r²SCAN ΔSCF gives a Sn-for-In substitution neighboring an In-site vacancy in CuAu-I ordered In0.5Ga0.5As (In and Ga in alternate (001) planes (the real alloy is mostly random), charge -2, atom: Sn with 4 As at 2.61 to 2.65 Å, part of the defect) (remark: such values missed their lab check, which had only other elements; one k-point can split like atoms by about 0.3 eV) a core-level Sn 3d binding-energy shift (relative to Sn on In's site at charge +1) of -0.77 eV, an initial-state part of the Sn 3d shift (relative to Sn on In's site at charge +1) of -0.76 eV and a final-state (screening) part of the Sn 3d shift (relative to Sn on In's site at charge +1) of -0.01 eV.